Calculated properties

Formula, Space group, Case, Method, Remark, Result
PtAgCuAl, "Pmmm, No. 47", +0.5% uniaxial deformation along [010], LDA, -, DOS near EF (about ±0.2 eV) 0.367 states/eV per atom; average electron speed at the Fermi level 7.225 10⁵ m/s
stannous fluoride, "P42/mnm, No. 136", -, PBE0@PBE, -, computed band-gap energy 4.20 eV
CeLiBi, F-43m, -, PET-OMat-S (machine-learned potential), -, average volume per atom 27.1 Å³ per atom
GeTi2O6, "C2, No. 5", -, PBE, doubtful, directionally averaged hole effective mass (harmonic mean) 2.795 m_e